Simulation summary

According to LAK on r2SCAN geometries, an O atom (bonded to 3 Ga; 2.84 Å from the defect) at interstitial H (charge -1; as a hydroxyl; nearest metals Ga at 2.4 Å, Ga at 2.6 Å, Ga at 2.6 Å, Ga at 2.7 Å and Ga at 2.8 Å) in amorphous Ga2O3 (a-Ga2O3) (remark: such values missed their lab check; a learned potential made the glass; metals trap two of the electrons; includes a lasting rearrangement of the glass) has a nuclear quadrupole coupling constant C_Q of ¹⁷O of 5.50 MHz.
According to DFT (r2SCAN), an O atom (bonded to 2 In and 2 Ga; 3.43 Å from the defect) at an O vacancy (charge +2; the missing O was bonded to 2 In and 1 Ga; nearest metals In at 2.2 Å, In at 2.2 Å, Ga at 2.9 Å, In at 3.1 Å and Ga at 3.2 Å) in amorphous indium gallium oxide with an atomic In:Ga ratio of 2:1 (remark: such values missed their lab check; a learned potential made the glass; the sign means little, as η is near 1) has a nuclear quadrupole coupling constant C_Q of ¹⁷O of 1.88 MHz and an asymmetry parameter η of the electric field gradient tensor of 0.99.
According to HSE06 on r2SCAN geometries, an O atom (bonded to 3 Ga; 2.94 Å from the defect) at an O vacancy holding two H (charge 0; as two H on metals; the missing O was bonded to 3 Ga; nearest metals Ga at 1.7 Å, Ga at 1.9 Å, Ga at 2.3 Å, Ga at 3.3 Å and Ga at 3.4 Å) in amorphous gallium zinc oxide with an atomic Ga:Zn ratio of 5:1 (remark: such values missed their lab check; a learned potential made the glass) has a nuclear quadrupole coupling constant C_Q of ¹⁷O of 6.40 MHz.
At the DFT (r2SCAN) level, an O atom (bonded to 4 Zn; 3.21 Å from the defect) at an O vacancy (charge 0; the missing O was bonded to 5 Zn; nearest metals Zn at 1.9 Å, Zn at 2.0 Å, Zn at 2.1 Å, Zn at 2.4 Å and Zn at 2.6 Å) in amorphous gallium zinc oxide with an atomic Ga:Zn ratio of 1:5 (remark: such values missed their lab check; a learned potential made the glass) shows a nuclear quadrupole coupling constant C_Q of ¹⁷O of 3.07 MHz and an asymmetry parameter η of the electric field gradient tensor of 0.24.